Computed values

## ScLaP$_2$ (space group #123), cell parameters taken from LaYP$_2$
WC results
electronic DOS in a window of about ±0.2 eV centered on the Fermi energy: 0.119 states/eV per atom

## Sn$_3$Cu$_2$ (space group #164)
GGA-PBEsol results
electronic DOS in a window of about ±0.2 eV centered on the Fermi energy: 0.397 states/eV per atom

## ordered Nb$_{0.5}$Ta$_{0.5}$Mo$_2$ (space group #65), shear strain of +3% between the [100] and [001] directions
r2SCAN+rVV10 results
electronic DOS in a window of about ±0.2 eV centered on the Fermi energy: 0.410 states/eV per atom
strain energy: 7.247 meV per atom
shear stress σ$_s$: 4.658 GPa

## Mg3Ti2Ru (space group P4/mmm)
HSE12+SOC results
remark: doubtful: the run may have ended in a false, metastable or unconverged electronic or spin state
electronic DOS in a window of about ±0.2 eV centered on the Fermi energy: 0.515 states/eV per atom

## ScHfTi2C4 (space group P2/m)
HSE results
electronic DOS in a window of about ±0.2 eV centered on the Fermi energy: 0.245 states/eV per atom

## TiNiPd2 (space group P4/mmm), at 6 GPa
r²SCAN results
electronic DOS in a window of about ±0.2 eV centered on the Fermi energy: 0.413 states/eV per atom
mean carrier speed at the Fermi energy: 2.384 10⁵ m/s

## L12 Ir$_3$V, external pressure of 3 GPa
GGA-PBEsol results
electronic DOS in a window of about ±0.2 eV centered on the Fermi energy: 0.548 states/eV per atom
mean carrier speed at the Fermi energy: 4.773 10⁵ m/s

## MoTiS$_2$Te$_2$ (space group #156), shear strain of +1.5% between the [11-20] and [0001] directions
SCAN+rVV10 results
electronic DOS in a window of about ±0.2 eV centered on the Fermi energy: 0.253 states/eV per atom
strain energy: -0.381 meV per atom
shear stress σ$_s$: 0.113 GPa

## BaSrAuGe (space group R3m), on the lattice of BaSrCuGe
r²SCAN results
electronic DOS in a window of about ±0.2 eV centered on the Fermi energy: 0.630 states/eV per atom
mean carrier speed at the Fermi energy: 3.764 10⁵ m/s
orientationally averaged unscreened plasma frequency: 2.995 eV
in-plane Drude plasma frequency: 3.506 eV
c-axis Drude plasma frequency: 1.526 eV
orientation-averaged ρλ product: 26.92 10⁻¹⁶ Ω m²

## WTi2Si6 (space group C222)
r²SCAN results
electronic DOS in a window of about ±0.2 eV centered on the Fermi energy: 0.261 states/eV per atom
arithmetic mean of the Voigt and Reuss shear moduli: 149.2 GPa
E$_{Hill}$: 349.6 GPa
Poisson's ratio (Voigt–Reuss–Hill average): 0.171
polycrystalline longitudinal elastic wave velocity v$_l$: 7.900 km s⁻¹
isotropic aggregate V$_S$: 4.975 km s⁻¹

## NiCu$_4$ (space group #12)
HSE results
electronic DOS in a window of about ±0.2 eV centered on the Fermi energy: 0.293 states/eV per atom

## AlPd$_2$ (space group #139)
GGA-PBEsol results
electronic DOS in a window of about ±0.2 eV centered on the Fermi energy: 0.323 states/eV per atom
orientationally averaged unscreened plasma frequency: 6.798 eV
in-plane Drude plasma frequency: 6.623 eV
c-axis Drude plasma frequency: 7.134 eV
orientation-averaged ρλ product: 9.970 10⁻¹⁶ Ω m²
in-plane ρλ product: 10.13 10⁻¹⁶ Ω m²

## MnCrV$_4$ (space group #123)
HSEsol results
electronic DOS in a window of about ±0.2 eV centered on the Fermi energy: 0.534 states/eV per atom

## Zn$_3$RhSc$_2$ (space group #166)
rSCAN results
electronic DOS in a window of about ±0.2 eV centered on the Fermi energy: 0.704 states/eV per atom

## CaSrF2 (space group R-3m)
sX-LDA results
electronic DOS in a window of about ±0.2 eV centered on the Fermi energy: 0.395 states/eV per atom
mean carrier speed at the Fermi energy: 2.874 10⁵ m/s

## SrPt2SiAl (space group I-4m2)
GGA-PBEsol results
electronic DOS in a window of about ±0.2 eV centered on the Fermi energy: 0.466 states/eV per atom
orientationally averaged unscreened plasma frequency: 5.564 eV
in-plane Drude plasma frequency: 6.370 eV
c-axis Drude plasma frequency: 3.425 eV
orientation-averaged ρλ product: 11.43 10⁻¹⁶ Ω m²
in-plane ρλ product: 8.763 10⁻¹⁶ Ω m²